Simulation summary

crystal  symmetry  system  functional  remark  result  measured
C₇H₇BrN₂O  P1̄  -  RS-DDH  -  calculated lowest direct band-gap energy E_dir 4.830 eV  -
strontium lithium silver phosphide (Sr₂LiAgP₂)  Pmm2  -  hybrid DFT (HSE06)  -  calculated lowest direct band-gap energy E_dir 0.568 eV; directionally averaged hole effective mass (harmonic mean) 0.416 mₑ  -
AgCNSe  Pnnm  under biaxial strain of -2.4% in the (010) plane  HSE12  -  calculated lowest direct band-gap energy E_dir 3.507 eV  -
cesium lithium yttrium iodide (Cs₂LiYI₆)  Fm3̄m  +1% uniaxial deformation along [110]  TASK  -  calculated lowest direct band-gap energy E_dir 4.342 eV  -
yttrium copper tin sulfide (YCuSnS₃)  P2₁/m  -  DD-PBE0+SOC  -  calculated lowest direct band-gap energy E_dir 2.285 eV  -
Li2ZnGeS4  Pmn21  -  hybrid DFT (HSE06)  -  calculated lowest direct band-gap energy E_dir 3.503 eV; directionally averaged hole effective mass (harmonic mean) 0.817 mₑ  Li2ZnGeS4 (β, monoclinic, Pc): band gap = 3.49 eV
C6H4ClN3  Fdd2  -  DD-r2SCANH+SOC  -  calculated lowest direct band-gap energy E_dir 5.350 eV  -
SiSb₄S₇  P3̄m1  -  hybrid DFT (HSE06)  -  calculated lowest direct band-gap energy E_dir 0.729 eV  -
Cs2Pb2STe2  C2/m  -  CAM-B3LYP  -  calculated lowest direct band-gap energy E_dir 4.006 eV  -
C₆H₁₆Cu₂N₂O₁₂  P1̄  0.5 GPa  DD-RSH-CAM  -  calculated lowest direct band-gap energy E_dir 1.461 eV  -
Sr₂OTe  P4/nmm  2 GPa  MGGAC  -  calculated lowest direct band-gap energy E_dir 2.648 eV  -
silver gold cadmium oxide (Ag₃AuCd₂O₈)  P1̄  under biaxial strain of -3.6% in the (010) plane  hybrid DFT (HSE06)  -  calculated lowest direct band-gap energy E_dir 2.056 eV  -
InAg₃P₂O₈  C2/m  under biaxial strain of -1.5% in the (001) plane  DFT (LDA)  -  calculated lowest direct band-gap energy E_dir 1.649 eV  -
ordered MoSe₀.₂₅Te₁.₇₅  Pm  -  rev-vdW-DF2  -  calculated lowest direct band-gap energy E_dir 0.797 eV  -
rubidium lutetium telluride (RbLuTe₂)  P6₃/mmc  -  CAM-B3LYP+SOC  -  calculated lowest direct band-gap energy E_dir 5.137 eV; VRH shear modulus G 18.60 GPa; Young's modulus (Voigt–Reuss–Hill average) 46.25 GPa; C11 57.85 GPa; C12 18.24 GPa; C13 16.02 GPa  -
barium strontium zirconium oxide (BaSrZr₂O₆)  R3m  15 GPa  DFT-PBEsol  doubtful: the cell's symmetry or starting geometry may have kept it from a lower structure  calculated lowest direct band-gap energy E_dir 3.391 eV  -
IrSbTe  P2₁/c  -  hybrid DFT (HSE06)  -  calculated lowest direct band-gap energy E_dir 1.035 eV  -
BeCN₂  I4̄2d  under biaxial strain of +0.75% in the (001) plane  WC  -  calculated lowest direct band-gap energy E_dir 4.517 eV  -
Cl  C2/m  -  HSE06+D3  -  calculated lowest direct band-gap energy E_dir 4.025 eV; relative total energy (P21/c phase taken as zero) 1.21 meV per atom  -
HgCu₂GeSeTe₃  Cm  -  hybrid DFT (HSE06)  doubtful  calculated lowest direct band-gap energy E_dir 0.365 eV  -
GaSrSiH  P3m1  +2.4% biaxial strain in (101̄0), no Poisson relaxation  DFT (r2SCAN)  -  calculated lowest direct band-gap energy E_dir 1.364 eV  -
Sr₄Sb₂S  I4/mmm  -  HSEsol  -  calculated lowest direct band-gap energy E_dir 1.484 eV  -
HfLaPO₆  P312  cell parameters taken from LaHfSbO₆  mTASK  doubtful: the run may have ended in a false, metastable or unconverged electronic or spin state  calculated lowest direct band-gap energy E_dir 4.577 eV  -
chromium fluoride (CrF₆)  R3̄  -  DFT (r2SCAN)  -  calculated lowest direct band-gap energy E_dir 2.244 eV  -